DFT results

Calculations on the (100) surface of BaZrWN4 (P21/m) (10.9 Å film) with HSE yield an ionization potential (IP) of 5.3 eV. With r²SCAN, we obtain for Ge1 Zr1 (Cmcm) a mean atomic volume of 19 Å3/atom. Calculations on ordered Rb0.5K0.5AgTe (P-3m1) with WC yield a m_h* (harmonic average over directions) of 0.123 m₀. With r2SCAN+SOC, we obtain for W substituting for Zr in MgSc2Zr (P4/mmm) (1 in 8) an electronic density of states near the Fermi level (within about 0.4 eV) of 0.987 states/eV per atom. Calculations on substitutional Na on the Ti site in Ba1 O3 Ti1 (Amm2) (1 in every 8 substituted) with AK13 yield a net spin magnetisation per cell of 2.999 μ_B and a maximum spin magnetic moment on a single atom of 0.283 μ_B. Calculations on a (0001) thin film of Al2 O1 Ti6 (thickness ≈ 9 Å, indices referred to the ordered cell, Sn substituted for the outermost Ti) with GGA-PBEsol yield an electronic density of states near the Fermi level (within about 0.2 eV) of 0.661 states/eV per atom. Calculations on ordered Ba0.75Ca0.25O (Pm-3m) with GGA-PBEsol yield a G_H of 42.27 GPa, a Young's modulus (Voigt–Reuss–Hill average) of 108.4 GPa, a Poisson's ratio ν_H in the Hill approximation of 0.282, a speed of sound (longitudinal, polycrystalline) of 5.002 km/s, a shear sound speed (polycrystalline) of 2.755 km/s and an elastic Debye temperature θ_D of 341.2 K. Calculations on substitutional Li on the Na site in F2 Na1 O2 V1 (P21) (1 in every 4 substituted) with r²SCAN yield a substitution energy E_sub of 0.0 eV.